Calculated properties

At the DFT (PBE) level, Ga3PAsSb (Cm) shows a wavenumber of the lowest-lying optical phonon at the Brillouin zone centre (negative if imaginary) of 63.10 1/cm. At the r2SCAN meta-GGA level, the (112̄0) face of wurtzite zinc sulfide (film 5.8 angstroms in thickness) shows an electron affinity (EA) of 3.17 eV. Experiment gives ZnS (zincblende, F-43m) an electron affinity of 3.9 eV. According to DFT (PBE), trigonal ordered Mg₀.₅Cd₀.₅S₀.₅Se₀.₅ (P3m1, No. 156) has a computed widest gap in the density of states around EF of 1.720 eV and a computed HOMO-LUMO gap of 1.720 eV. According to WC, a (010) film of TiRuO4 (about 13 Å thick ({110} on the underlying tetragonal axes)) has an electron work function of 5.56 eV. According to PBEsol+D3, the (010) face of orthorhombic ordered Al₀.₅Ga₀.₅P₀.₅As₀.₅ (Pmc2₁, No. 26) (film 20.4 angstroms in thickness) (remark: doubtful: it includes the strain energy of another functional's geometry) has a surface energy γ of 0.79 J/m². At the DFT-LDA level, an isolated sheet of tetragonal tin monoxide (1 layer thick) shows an electron affinity (EA) of 2.47 eV. Experimentally, SnO (P4/nmm) has an electron affinity of 3.8 eV (printed film about 4 nm thick, UPS). According to AM05, a neutral Si_Ni center in cubic Mn3 Ni2 Si1 (Fd3̄m, No. 227) (periodic cell with 24 atoms) has a DOS near EF (about ±0.4 eV) of 0.813 states/eV per atom, a spin polarization around the Fermi energy of -20.37 %, a net spin magnetization integrated over the cell of 40.09 μ_B and a largest local magnetic moment (spin contribution) of 3.237 μ_B. At the DFT-LDA level, Sc4AsP3 (Pm-3m) shows a Hill shear modulus of 68.71 GPa, an E_VRH of 169.8 GPa, a largest normal-mode wavenumber at the simulation cell's Brillouin-zone center of 323.3 1/cm, an E_mix (ref. ScAs and ScP, both Fm3̄m) of 8.223 meV atom⁻¹, a ν_VRH of 0.236 and a longitudinal wave speed cL in a polycrystal of 7.048 km/s.